Simulation summary

PBEsol predicts that W2CrMn in Fm-3m, cubic has a density of states within about 0.2 eV of the Fermi level of 0.841 states/eV per atom, a mean Fermi velocity of 3.247 10⁵ m/s, an elastic constant C12 of 217.0 GPa and an elastic constant C44 of 121.4 GPa.
PBEsol predicts that NaSrHgBi in F-43m, cubic ((001) plane strained biaxially by -4.5%) has an energy relative to the unstrained cell of 25.16 meV/atom and a mean in-plane stress, positive in tension of -3.051 GPa.
PBEsol+DMFT predicts that Pt4CoNiCu8 in P2/m, monoclinic has a largest lasting moment of a d shell in the paramagnet of 1.513 μB, a largest instantaneous moment of a d shell of 1.822 μB and a mass enhancement of the quasiparticles of 4.259.
r²SCAN+SOC gives TiCoCuIr in F-43m (remark: doubtful) a density of states within about 0.2 eV of the Fermi level of 1.096 states/eV per atom, a largest spin moment on one atom of 1.871 μB and a largest orbital moment on one atom, in size of 0.085 μB.